DFT results

Within ωB97M-V/SMD//B3LYP-D4, the aqueous cleavage of the Si-N bond of Si(OH)3-N(SiH3)2 (a cluster model of silicon nitride) by HF2⁻ with NH4⁺ (3 further explicit waters, etchant at 1 mol/L, its parts already together, associative path) (remark: this method missed its lab check) is found to have a Gibbs free energy of the product complex relative to the separated reactants at 25 °C of -17.1 kJ/mol. Within ωB97M-V/SMD//B3LYP-D4, bond-breaking attack by aqueous HF, with H3O⁺ present, on the Zr–O bond of the Zr-silicate model cluster Zr(OH)3–OSi(OH)3 (microsolvated by 3 additional H2O, c(preassociated etchant) = 1 mol/L, entering ligand first adds to the metal center) (remark: this method missed its lab check; includes the metal's uptake of water; the metal may hold too few waters; forms with a further bridge, which can be much lower, were left out) is found to have a Gibbs free energy of the product complex relative to the separated reactants at 25 °C of -88.8 kJ/mol. Within LC-ωPBE-D3(BJ)/SMD//B3LYP-D4, the reaction of the WO3 model cluster WO2(OH)-OWO2OH with HF2⁻ and NH4⁺ in water that breaks the W–O bond (microsolvated by 3 additional H2O, c(preassociated etchant) = 1 mol/L, entering ligand first adds to the metal center) (remark: this method missed its lab check; includes the metal's uptake of water; the metal may hold too few waters; forms with a further bridge, which can be much lower, were left out) is found to have a Gibbs free energy of the product complex relative to the separated reactants at 25 °C of -31.6 kJ/mol. Within PBE0-D3(BJ)/SMD//B3LYP-D4, HF2⁻-mediated Si–Ge bond scission in the SiGe model cluster Si(GeH3)(OH)2-GeH3 in water (no further explicit waters, etchant at 1 mol/L, associative path) (remark: this method missed its lab check; with so few waters the separated reactants lie too high, so the etchant seems too reactive) is found to have a Gibbs free energy of the product complex relative to the separated reactants at 25 °C of -74.6 kJ/mol. the reaction of Si(OH)2F-H with F⁻ in water that breaks the Si–H bond (3 additional explicit water molecules, 1 M etchant, associative mechanism) was studied in PBE0-D3(BJ)/SMD//B3LYP-D4 (remark: this method missed its lab check), where its Gibbs free energy of the product complex relative to the separated reactants at 25 °C equals -75.0 kJ/mol. Within r2SCAN-D4/SMD//B3LYP-D4, the aqueous cleavage of the Zn-O bond of Zn(OH)(H2O)2-OZn(OH)(H2O)2 (a cluster model of an oxide of In, Ga, Zn or Sn, such as IGZO or ITO) by oxalic acid (3 additional explicit water molecules, 1 M etchant, pathway in which the metal first binds the incoming group) (remark: this method missed its lab check; includes the metal's uptake of water; the metal may hold too few waters; forms with a further bridge, which can be much lower, were left out) is found to have a Gibbs free energy of the product complex relative to the separated reactants at 25 °C of -99.4 kJ/mol. aqueous-phase Si–O bond scission in the SiO2 cluster model Si(OSiH3)(OH)2-OSiH3 by HF in the presence of HCl (associative reaction path, 1 M etchant as a preformed complex, 3 added explicit waters) was studied in ωB97M-V/SMD//B3LYP-D4 (remark: this method missed its lab check), where its Gibbs free energy of the product complex relative to the separated reactants at 25 °C equals 8.6 kJ/mol. the aqueous cleavage of the Si-Si bond of Si(OSiH3)(SiH3)(OH)-SiH3 (a cluster model of silicon with oxygen) by HF2⁻ (3 additional explicit water molecules, 1 M etchant, associative mechanism) was studied in ωB97M-V/SMD//B3LYP-D4 (remark: this method missed its lab check), where its Gibbs free energy of the product complex relative to the separated reactants at 25 °C equals -124.0 kJ/mol. Within PBE0-D3(BJ)/SMD//B3LYP-D4, HF2⁻-mediated In–O bond scission in the In2O3 model cluster In(OH)2(H2O)-OIn(OH)2(H2O) in water (3 additional explicit water molecules, 1 M etchant, pathway in which the metal first binds the incoming group) (remark: this method missed its lab check; includes the metal's uptake of water; the metal may hold too few waters; forms with a further bridge, which can be much lower, were left out) is found to have a Gibbs free energy of the product complex relative to the separated reactants at 25 °C of -42.0 kJ/mol. the aqueous cleavage of the Ge-Ge bond of Ge(GeH3)(OH)2-GeH3 (a cluster model of germanium) by HF with HCl (3 further explicit waters, etchant at 1 mol/L, its parts already together, associative path) was studied in PBE0-D3(BJ)/SMD//B3LYP-D4 (remark: this method missed its lab check), where its Gibbs free energy of the product complex relative to the separated reactants at 25 °C equals 0.0 kJ/mol. Within PBE0-D3(BJ)/SMD//B3LYP-D4, aqueous Si–O scission in a Si(OH)3-OSiH3 cluster used to model SiO2 (H2O as the attacking species, H2PO4⁻ as the assisting anion) (3 additional explicit water molecules, 1 M etchant, associative mechanism) (remark: this method missed its lab check) is found to have a Gibbs free energy of the product complex relative to the separated reactants at 25 °C of 17.3 kJ/mol. the cleavage of the Si–Si bond in the Si cluster model SiH(OH)2-SiH3 by aqueous HF2⁻ (3 additional explicit water molecules, 1 M etchant, associative mechanism) was studied in r2SCAN-D4/SMD//B3LYP-D4 (remark: this method missed its lab check), where its Gibbs free energy of the product complex relative to the separated reactants at 25 °C equals -115.1 kJ/mol. the aqueous cleavage of the Si-N bond of Si(NH2)2F-NHSiH3 (a cluster model of silicon nitride) by H2PO4⁻ (3 further explicit waters, etchant at 1 mol/L, associative path) was studied in ωB97M-V/C-PCM//B3LYP-D4 (remark: this method missed its lab check; a structure keeps a stray imaginary mode), where its Gibbs free energy of the product complex relative to the separated reactants at 25 °C equals -48.8 kJ/mol. Within r2SCAN-D4/SMD//B3LYP-D4, the reaction of the Ga2O3 model cluster Ga(OH)2(H2O)-OGa(OH)2(H2O) with HF2⁻ and NH4⁺ in water that breaks the Ga–O bond (microsolvated by 3 additional H2O, c(preassociated etchant) = 1 mol/L, entering ligand first adds to the metal center) (remark: this method missed its lab check; includes the metal's uptake of water; the metal may hold too few waters; forms with a further bridge, which can be much lower, were left out) is found to have a Gibbs free energy of the product complex relative to the separated reactants at 25 °C of -32.5 kJ/mol. Within PBE0-D3(BJ)/SMD//B3LYP-D4, the scission of the Si-N bond of Si(NH2)2F-NHSiH3 (a Si3N4 model cluster) by H2F3⁻ in aqueous solution (3 additional explicit water molecules, 1 M etchant, associative mechanism) (remark: this method missed its lab check) is found to have a Gibbs free energy of the product complex relative to the separated reactants at 25 °C of -67.6 kJ/mol. Within PBE0-D3(BJ)/SMD//B3LYP-D4, the aqueous cleavage of the Si-O bond of Si(CH3)(OH)2-OSiH3 (a cluster model of a low-k organosilicate) by H2F3⁻ (3 further explicit waters, etchant at 1 mol/L, associative path) (remark: this method missed its lab check) is found to have a Gibbs free energy of the product complex relative to the separated reactants at 25 °C of 12.3 kJ/mol. aqueous Si–F bond cleavage in Si(OH)3-F by H2O with the assistance of NH3 (3 additional explicit water molecules, 1 M etchant, associative mechanism) was studied in ωB97M-V/C-PCM//B3LYP-D4 (remark: this method missed its lab check), where its Gibbs free energy of the product complex relative to the separated reactants at 25 °C equals 1.6 kJ/mol. the solution-phase oxidation by HO2⁻ of the Si–Si linkage in SiHF2–SiH3 (a cluster mimicking silicon, with water as solvent) (3 additional explicit water molecules, 1 M etchant, stepwise oxidation) was studied in DLPNO-CCSD(T)/CBS//B3LYP-D4 plus ωB97M-V/SMD solvation (remark: this method missed its lab check), where its Gibbs free energy of the product complex relative to the separated reactants at 25 °C equals -609.8 kJ/mol. the aqueous cleavage of the Hf-O bond of Hf(OH)3-OTi(OH)3 (a cluster model of doped or mixed HfO2) by H3PO4 (3 additional explicit water molecules, 1 M etchant, pathway in which the metal first binds the incoming group) was studied in ωB97M-V/C-PCM//B3LYP-D4 (remark: this method missed its lab check; includes the metal's uptake of water; the metal may hold too few waters; forms with a further bridge, which can be much lower, were left out), where its Gibbs free energy of the product complex relative to the separated reactants at 25 °C equals -98.5 kJ/mol. Within r2SCAN-D4/SMD//B3LYP-D4, the aqueous cleavage of the Si-O bond of Si(OSi(OH)3)2F-OSi(OH)3 (a cluster model of SiO2) by HF2⁻ (3 additional explicit water molecules, 1 M etchant, associative mechanism) (remark: this method missed its lab check) is found to have a Gibbs free energy of the product complex relative to the separated reactants at 25 °C of -9.9 kJ/mol. the aqueous cleavage of the Ge-Ge bond of GeH(OH)2-GeH3 (a cluster model of germanium) by HF2⁻ (3 further explicit waters, etchant at 1 mol/L, associative path) was studied in r2SCAN-D4/SMD//B3LYP-D4 (remark: this method missed its lab check), where its Gibbs free energy of the product complex relative to the separated reactants at 25 °C equals -15.0 kJ/mol. the cleavage of the Si–Si bond in the Si cluster model SiH2(OH)-Si(OH)3 by aqueous OH⁻ (3 additional explicit water molecules, 1 M etchant, associative mechanism) was studied in LC-ωPBE-D3(BJ)/SMD//B3LYP-D4 (remark: this method missed its lab check), where its Gibbs free energy of the product complex relative to the separated reactants at 25 °C equals -128.7 kJ/mol. HF-assisted B–F bond hydrolysis in aqueous [B(OH)3-F]⁻ (microsolvated by 3 additional H2O, c(etchant) = 1 mol/L, dissociative path) was studied in DLPNO-CCSD(T)/CBS//B3LYP-D4 plus ωB97M-V/SMD solvation (remark: this method missed its lab check), where its Gibbs free energy of the product complex relative to the separated reactants at 25 °C equals 33.1 kJ/mol. Within ωB97M-V/SMD//B3LYP-D4, Si–Ge bond cleavage in SiH(GeH3)F-GeH3 (a cluster model of SiGe) by F⁻ in aqueous solution (3 additional explicit water molecules, 1 M etchant, associative mechanism) (remark: this method missed its lab check) is found to have a Gibbs free energy of the product complex relative to the separated reactants at 25 °C of -84.4 kJ/mol.